| formula | space group | case | theory | remark | static ε_r |
|---|---|---|---|---|---|
| CsNaMg2As2 | P4mm | - | PBEsol | doubtful | 14 |
| Li2SrTiO4 | I-42m, No. 121 | using the Li2BaTiO4 cell parameters | PBEsol | - | 12 |